Calculated properties

r2SCAN predicts that Ca2Al2O5 (Ima2) has a crystallographic density D_x of 3.50 g/cm³, an energy relative to competing phases of -2 meV per atom and an E_coh per atom of 6.15 eV per atom. As measured, Ca2Al2O5 (Ima2) has a density of 3480 kg/m³ (orthorhombic, prepared at 2500 MPa, X-ray density).
r2SCAN predicts that spinel MgIn2O4 (Fd-3m) has a crystallographic density D_x of 5.90 g/cm³, an energy relative to competing phases of 39 meV per atom and an E_coh per atom of 4.69 eV per atom.
r2SCAN predicts that CaCdN (P4/nmm) has a crystallographic density D_x of 5.25 g/cm³, an energy relative to competing phases of 42 meV per atom, an E_coh per atom of 3.18 eV per atom and a D(E_F) of 0.42 per eV per atom.
r2SCAN gives Mg4PdO6 (C2/m) a crystallographic density D_x of 4.41 g/cm³, an energy relative to competing phases of 20 meV per atom and an E_coh per atom of 4.86 eV per atom.
r2SCAN predicts that In(SO4)(OH) (Cc) has a crystallographic density D_x of 3.86 g/cm³, an energy relative to competing phases of -15 meV per atom and an E_coh per atom of 4.29 eV per atom.
r2SCAN predicts that CdTaF7 (Cmcm) has a crystallographic density D_x of 4.66 g/cm³, an energy relative to competing phases of 8 meV per atom and an E_coh per atom of 4.85 eV per atom.
r2SCAN gives Sc3Ni4Sn3 (P3m1) a crystallographic density D_x of 6.91 g/cm³, an energy relative to competing phases of -16 meV per atom, an E_coh per atom of 4.68 eV per atom and a D(E_F) of 0.48 per eV per atom.
PBEsol predicts that benitoite-type BaSi4O9 has a crystallographic density D_x of 3.80 g/cm³.